Calculated properties

formula; symmetry; system; method; result; measured
FeW4(N3)23NBr; P1; -; r2SCAN+rVV10; bulk modulus 11 GPa; -
RhNbO4; I41md; -; DFT-r2SCAN; bulk modulus 240 GPa; -
La3Ti20N30; P2/m; (001) surface; DFT-r2SCAN; surface energy 1.20 J/m²; -
CsAlGeO4; No. 33; -; DFT-r2SCAN; "density 4.05 g/cm³; energy above competing phases -39 meV/atom; cohesive energy 5.27 eV/atom"; -
Ni4Ge3Si; No. 11; (011) surface, no spin; r2SCAN+rVV10; work function 4.75 eV; -
Lu2ZnSe4; No. 62; -; r2SCAN+rVV10; net magnetic moment 0.00 μB per atom; -
gallium oxyhydroxide; No. 160; -; r2SCAN+rVV10; net magnetic moment 0.00 μB per atom; -
KSr16Bi7Sc7IO48; P-1; -; DFT-HSE06; calculated band gap 3.59 eV; -
NaInTe2; No. 140; -; DFT-HSE06; "calculated least direct gap 1.53 eV; calculated band gap with spin-orbit coupling 1.23 eV"; -
Cu4Mg3TeO8; No. 166; -; DFT-HSE06; calculated band gap 1.56 eV; -
ZrPtAu; No. 115; -; DFT-r2SCAN; volume 18.0 Å³ per atom; -
Ta3Be2Si; No. 227; (210) surface; DFT-r2SCAN; surface energy 2.65 J/m²; -
Zn16Sn16As8P23N; No. 3; -; r2SCANh; "calculated band gap with spin-orbit coupling 1.11 eV; density 4.86 g/cm³; energy above competing phases 29 meV/atom"; -
Ni5O8; No. 166; -; r2SCAN+U+rVV10; bulk modulus 136 GPa; -
ScTaC2; No. 166; -; DFT-r2SCAN; "shear modulus 189 GPa; Young's modulus 450 GPa"; -
SnGe3(SeO3)8; No. 148; (0001) surface; r2SCAN+rVV10; ionization potential 8.53 eV; -
Ta41Si23; P422; -; DFT-r2SCAN; calculated band gap 0.00 eV; -
fluorite-type tin dioxide; -; -; DFT-HSE06; formation energy -1.38 eV per atom; SnO2 (tetragonal, P42/mnm): formation enthalpy = -577.6 kJ/mol (298.15 K)
MoNiB; No. 62; -; DFT-r2SCAN; bulk modulus 310 GPa; -
LiCaPrBONTe2; C2; -; r2SCAN+rVV10; formation energy -1.92 eV per atom; -
Nb2Be17; No. 12; -; DFT-r2SCAN; net magnetic moment 0.00 μB per atom; -
ZrTaC2; No. 227; -; DFT-r2SCAN; net magnetic moment 0.00 μB per atom; -
Zr3InC2Bi; P2/m; -; DFT-r2SCAN; volume 18.4 Å³ per atom; -
BaMgBeTe3; No. 63; -; DFT-r2SCAN; net magnetic moment 0.00 μB per atom; -